Simulation summary

Calculations on Nb2KCsO6 (#160) with MACE-MPA-0 (machine-learned potential) (remark: doubtful: the cell is unstable against strain in DFT) yield an elastic stiffness constant C11 of 151.4 GPa, an elastic stiffness constant C12 of 54.51 GPa, an elastic stiffness constant C13 of 25.89 GPa, an elastic stiffness constant C33 of 169.4 GPa and an elastic stiffness constant C44 of 14.48 GPa.
With OFR2, we obtain for Fe2SrO6 (#162) (remark: not the ground state; doubtful) a conduction-band effective mass of 1.50 m_0.